Computed values

Within r2SCAN on HSE06 geometries, a defect pair of a substitutional Nb impurity at the Hf site and a substitutional Zr impurity at the Hf site in m-hafnia (charge 0, spin 1/2, about C1 symmetry, nucleus: Hf with 7 O at 2.04 to 2.24 Å, 3.41 Å from the atom with the most spin) is found to have a net spin on the atom (in its Voronoi cell) of 0.008 electrons.